[r²SCAN] hexagonal tantalum diboride, (10-11) face, d_slab = 12.4 Å: work function = 4.39 eV [experiment: TaB2 (P6/mmm): work function = 4.09 eV (298 K)]
[PET-MAD-S 1.6 (machine-learned potential)] orthorhombic FrRbSb3 (Fmmm), neutral antisite Fr on the Rb sublattice (Fr_Rb), 30-atom supercell, referenced to the pure elements: defect formation energy = 0.21 eV